## La2Cd2PSbO2 (P4mm)
DSH results
calculated largest energy gap near the Fermi level: 1.442 eV
calculated HOMO-LUMO energy gap ΔEHL: 1.442 eV

## Y7Rh3 intermetallic (P6_3mc), neutral yttrium vacancy defect (site 2 of 3), yttrium-rich, 40 atoms/cell
DFT (r2SCAN) results
defect formation enthalpy ΔHf: 2.90 eV

## Hf4C2SiGe (P-6m2), neutral Ge-on-C antisite, 32-atom cell
DFT-PBEsol results
DOS near EF (about ±0.4 eV): 0.342 states/eV per atom

## platinum germanide (Pt2Ge) (P31m), rhodium incorporated on the germanium sublattice (site 1 of 2), site fraction 1/9
r²SCAN+SOC results
remark: doubtful: it includes the strain energy of another functional's geometry
energy of substitution: 2.28 eV

## Sc3HfAl8 (R3m)
hybrid DFT (HSE06) results
DOS near EF (about ±0.4 eV): 0.372 states/eV per atom

## Bi2BrClO8Sb4 (I4/mmm)
DFT (r2SCAN) results
orientationally averaged effective hole mass (harmonic average): 0.777 m₀
GH: 37.99 GPa
polycrystalline Young's modulus (Hill): 97.74 GPa
elastic constant C11: 216.2 GPa
elastic constant C12: 42.33 GPa
elastic constant C13: 35.53 GPa

## MgSc2Hf (R-3m)
rVV10 results
DOS near EF (about ±0.2 eV): 1.379 states/eV per atom
⟨vF⟩: 1.788 10⁵ m/s

## CuGaO6Si2 (R3), neutral oxygen vacancy defect (next to 1 Cu and 2 Si), 40-atom supercell
HSEsol results
calculated largest energy gap near the Fermi level: 2.663 eV
calculated HOMO-LUMO energy gap ΔEHL: 2.663 eV

## barium copper chromium arsenide (BaCuCrAs2) (I-4m2), (100) face, 8.1 Å thick film
MVS results
DOS near EF (about ±0.2 eV): 0.359 states/eV per atom
spin polarization near the Fermi level: 99.83 %
largest atomic spin magnetic moment: 3.487 Bohr magnetons

## hafnium cobalt silicide (HfCoSi2) (Cmcm)
WC results
DOS near EF (about ±0.2 eV): 0.394 states/eV per atom

## RhAu2Zn3 intermetallic (P4/mmm), neutral zinc-on-gold antisite defect, 24-atom supercell
DFT (r2SCAN) results
DOS near EF (about ±0.4 eV): 0.261 states/eV per atom

## S2Se2TaW (R3m), chlorine incorporated on the selenium sublattice (next to 3 W), site fraction 1/8
optB88-vdW results
remark: doubtful: the average over energy may be far from the value at the Fermi level itself, and can even change the other way
DOS near EF (about ±0.4 eV): 0.418 states/eV per atom

## Ag3PS2Te2 (Pc)
DFT-PBEsol results
calculated E_gap: 0.66 eV

## Ir8Cu intermetallic (I4/mmm), (110) face, 11.4 Å thick film
DFT (r2SCAN) results
specific surface energy: 3.05 J m-2

## Sr2Au3Al6 intermetallic (P-62m), (10-10) face, 13.7 Å thick film
DFT (r2SCAN) results
work function: 3.16 eV

## Al6As3PSb2 (P3m1), neutral arsenic vacancy defect (site 1 of 3), 48-site supercell, all Δμ = 0 relative to the elemental phases
DFT (r2SCAN) results
defect formation enthalpy ΔHf: 4.18 eV

## MgScZr intermetallic (I4mm), (100) face, 8.0 Å thick film
DFT (r2SCAN) results
average distance from each atom to its closest neighbor: 3.083 Å
slab thickness between the outermost nuclei: 6.522 Å
closest atom–atom distance: 3.016 Å

## AsSe5Y6 (C2/m), (010) face, 6.0 Å thick film
DFT (r2SCAN) results
remark: doubtful
DOS near EF (about ±0.2 eV): 0.512 states/eV per atom

## Sc4Ag2InAl intermetallic (R-3m), (10-10) face, 4.2 Å thick film
r²SCAN+D3(BJ)-ATM results
work function: 3.58 eV

## La2Au2Al intermetallic (P4/mbm), (101) face, 10.8 Å thick film
SevenNet-l3i5 (machine-learned potential) results
specific surface energy: 0.64 J m-2

## stannite-type Cu2GeTe4Zn, indium incorporated on the germanium sublattice, site fraction 1/4
DFT (r2SCAN) results
calculated HOMO-LUMO energy gap ΔEHL: 0.000 eV

## Sc3Pd2In3 (P-62m), (10-10) surface, 6.4 Å film
hybrid DFT (HSE06) results
work function: 3.73 eV

## Ni2Cu intermetallic (I4_1/amd), (001) face, 5.2 Å thick film
hybrid DFT (HSE06) results
remark: doubtful: it includes the strain energy of another functional's geometry
specific surface energy: 1.02 J m-2

## CdSe4TeZn4 (Imm2), (010) face, 4.1 Å thick film
DFT (LDA) results
EA: 3.60 eV